HfZrO4 (Cmmm), Pd_i center, each chemical potential set to the energy per atom of the pure element by HSE06 (remark: a lower state may be missing; a hybrid suits this metal reservoir poorly; not checked against measurements) -> defect formation energy of the 0 charge state for EF at the valence band edge 3.62 eV, defect formation energy of the -2 charge state for EF at the valence band edge 13.08 eV
wurtzite BeO, Ag_i center, each chemical potential set to the energy per atom of the pure element by HSE06 (remark: a lower state may be missing; the guest may have taken a host atom's site; not checked against measurements) -> defect formation energy of the 0 charge state for EF at the valence band edge 12.64 eV, defect formation energy of the -1 charge state for EF at the valence band edge 19.71 eV
zinc-blende ZnS (F-43m), C on Zn's site, with the pure elements as reservoirs by HSE06 (remark: not checked against measurements) -> defect formation energy of the -2 charge state for EF at the valence band edge 12.61 eV
trigonal LiNbO3, Ag_Nb center, dopant-favourable growth limit, (Δμ_Ag, Δμ_Nb) = (0, -7.72) eV with respect to the elements by r²SCAN with HSE06 band edges (remark: an unsure finite-size correction; not checked against measurements) -> defect formation energy of the +6 charge state for EF at the valence band edge -0.13 eV
cubic InAl3As4 (P-43m), Ca_In center, atomically ordered alloy, growth limit most favourable to defect formation, calcium and indium chemical potentials of -2.56 and -0.74 eV, respectively, measured from the elements by r²SCAN with HSE06 band edges (remark: not converged with the cell's size; not checked against measurements) -> defect formation energy of the 0 charge state for EF at the valence band edge 2.28 eV
tetragonal BaTiO3 (P4mm), K on Ba's site, in the growth that favours it most, with chemical potentials relative to the elements of -2.27 eV for K and -5.61 eV for Ba by r²SCAN with HSE06 band edges (remark: the perfect host is probably unstable at 0 K; not checked against measurements) -> defect formation energy of the +1 charge state for EF at the valence band edge 1.24 eV
cubic MgZn3Se4 (P-43m), N_i center, ordered phase of the alloy, optimal growth conditions for incorporation, N chemical potential -1.03 eV relative to its elemental reference by r²SCAN with HSE06 band edges (remark: a lower state may be missing; not checked against measurements) -> defect formation energy of the +3 charge state for EF at the valence band edge 4.16 eV, defect formation energy of the +2 charge state for EF at the valence band edge 3.95 eV, defect formation energy of the +1 charge state for EF at the valence band edge 3.60 eV, defect formation energy of the 0 charge state for EF at the valence band edge 4.37 eV, defect formation energy of the -1 charge state for EF at the valence band edge 6.18 eV, defect formation energy of the -2 charge state for EF at the valence band edge 9.39 eV